Simulation summary

BiBO3 (space group Pnma) / DFT (r2SCAN) / magnetic moment 0.00 μB/atom
RuThGe2 (space group P2_1/m) / DFT (r2SCAN) / magnetic moment 0.00 μB/atom